formula & space group & case & theory & result \\
\hline
FeTaZr$_{2}$ & - & (110) film, ~9 Å thick, outermost Fe replaced by Ru & DFT (PBEsol) & avg. NN distance r$_{NN}$ 2.657 Å; thickness t measured between outermost atomic centres 6.811 Å; distance from a substituent to the closest unsubstituted atom of the slab 2.579 Å \\
CdPb$_{3}$SeTe$_{3}$ & Cm & (010) face, 11.0 Å thick layer & HSE06 hybrid DFT & avg. NN distance r$_{NN}$ 2.875 Å; film thickness t from the outermost nuclear positions 9.308 Å; minimum distance between any two atoms 2.549 Å \\
ZrPtSSe3 & Cm & sheet, 2 layers & HSE06+D3 & avg. NN distance r$_{NN}$ 2.487 Å; thickness t measured between outermost atomic centres 9.519 Å; mean interlayer distance 6.280 Å \\
Ni$_{2}$WTiSi$_{2}$ & P2$_{1}$/m & (100) face, 12.1 Å thick layer & r2SCAN meta-GGA & avg. NN distance r$_{NN}$ 2.340 Å; film thickness t from the outermost nuclear positions 11.30 Å; minimum distance between any two atoms 2.191 Å \\
ZnHg$_{2}$Cd$_{2}$Te$_{5}$ & I$\bar{4}$m2 & (100) face, 4.5 Å thick layer & HSE06 hybrid DFT & avg. NN distance r$_{NN}$ 2.709 Å; film thickness t from the outermost nuclear positions 2.904 Å; minimum distance between any two atoms 2.579 Å \\
Fe6SiGe2 & P-62m & (10-10) surface, 5.6 Å film & DFT (PBEsol) & avg. NN distance r$_{NN}$ 2.338 Å; film thickness t from the outermost nuclear positions 4.008 Å; minimum distance between any two atoms 2.248 Å \\
In$_{2}$GeS & I$\bar{4}$2d & (110) face, 6.3 Å thick layer & HSE06 hybrid DFT & avg. NN distance r$_{NN}$ 2.596 Å; film thickness t from the outermost nuclear positions 5.686 Å; minimum distance between any two atoms 2.529 Å \\
Sb$_{5}$Se$_{5}$S$_{2}$ & C2/m & (100) face, 13.1 Å thick layer & DFT (PBEsol) & avg. NN distance r$_{NN}$ 2.611 Å; film thickness t from the outermost nuclear positions 13.78 Å; minimum distance between any two atoms 2.465 Å \\
Bi$_{2}$PtNi & P$\bar{3}$m1 & (11$\bar{2}$0) face, 10.7 Å thick layer & r2SCAN meta-GGA & avg. NN distance r$_{NN}$ 2.660 Å; film thickness t from the outermost nuclear positions 8.599 Å; minimum distance between any two atoms 2.587 Å \\
BiCsSTe & R3m & (11$\bar{2}$0) face, 8.7 Å thick layer & HSE06 hybrid DFT & avg. NN distance r$_{NN}$ 2.861 Å; film thickness t from the outermost nuclear positions 7.904 Å; minimum distance between any two atoms 2.528 Å \\
tungsten dioxide & Fm$\bar{3}$m & (110) face, 3.5 Å thick layer & r2SCAN meta-GGA & avg. NN distance r$_{NN}$ 2.004 Å; film thickness t from the outermost nuclear positions 1.968 Å; minimum distance between any two atoms 2.004 Å \\
Zn$_{4}$NiMg$_{5}$ & P4/mmm & (110) face, 9.0 Å thick layer & r2SCAN meta-GGA & avg. NN distance r$_{NN}$ 2.725 Å \\
Ti2Ta2NbRu5 & P4/mmm & (101) surface, 12.0 Å film & r2SCAN meta-GGA & avg. NN distance r$_{NN}$ 2.572 Å; film thickness t from the outermost nuclear positions 11.30 Å; minimum distance between any two atoms 2.425 Å \\
Ni$_{6}$Sc$_{2}$B & Fm$\bar{3}$m & (111) face, 4.3 Å thick layer & r2SCAN meta-GGA & avg. NN distance r$_{NN}$ 2.084 Å; film thickness t from the outermost nuclear positions 2.408 Å; minimum distance between any two atoms 1.936 Å \\
SnHfS$_{3}$Se & Imm2 & (110) face, 10.4 Å thick layer & HSE06 hybrid DFT & avg. NN distance r$_{NN}$ 2.471 Å; film thickness t from the outermost nuclear positions 8.859 Å; minimum distance between any two atoms 2.401 Å \\
Zr$_{3}$O$_{2}$ & - & (10-11) film, ~12 Å thick, outermost Zr replaced by Ti & DFT (PBEsol) & avg. NN distance r$_{NN}$ 2.161 Å; thickness t measured between outermost atomic centres 9.953 Å; distance from a substituent to the closest unsubstituted atom of the slab 1.961 Å \\
Sn$_{2}$SrRb$_{2}$Se$_{4}$ & C2/m & (010) face, 8.4 Å thick layer & HSE06 hybrid DFT & avg. NN distance r$_{NN}$ 2.765 Å; film thickness t from the outermost nuclear positions 7.974 Å; minimum distance between any two atoms 2.526 Å \\
BaIn2Te4 & P4/nbm & (101) surface, 13.6 Å film & HSE06 hybrid DFT & avg. NN distance r$_{NN}$ 2.866 Å; film thickness t from the outermost nuclear positions 12.96 Å; minimum distance between any two atoms 2.625 Å \\
strontium orthogermanate & Fddd & (010) face, 5.2 Å thick layer & HSE06 hybrid DFT & avg. NN distance r$_{NN}$ 1.971 Å; film thickness t from the outermost nuclear positions 4.387 Å; minimum distance between any two atoms 1.744 Å \\
AgAuSc & I4mm & (110) face, 9.9 Å thick layer & r2SCAN meta-GGA & avg. NN distance r$_{NN}$ 2.841 Å; film thickness t from the outermost nuclear positions 7.541 Å; minimum distance between any two atoms 2.801 Å \\
AlAgMg$_{6}$ & I4/mmm & (100) face, 4.5 Å thick layer & r2SCAN meta-GGA & avg. NN distance r$_{NN}$ 2.881 Å; film thickness t from the outermost nuclear positions 2.837 Å; minimum distance between any two atoms 2.745 Å \\
FeSc$_{3}$C$_{4}$ & Immm & (100) face, 5.0 Å thick layer & r2SCAN meta-GGA & avg. NN distance r$_{NN}$ 1.822 Å; film thickness t from the outermost nuclear positions 3.385 Å; minimum distance between any two atoms 1.342 Å \\
Rh2CoAl & P3m1 & (11-20) surface, 4.0 Å film & r2SCAN meta-GGA & avg. NN distance r$_{NN}$ 2.411 Å; film thickness t from the outermost nuclear positions 2.864 Å; minimum distance between any two atoms 2.224 Å \\
W$_{2}$NbSi$_{6}$ & I4/mmm & (110) face, 4.5 Å thick layer & r2SCAN meta-GGA & avg. NN distance r$_{NN}$ 2.554 Å; film thickness t from the outermost nuclear positions 2.565 Å; minimum distance between any two atoms 2.514 Å \\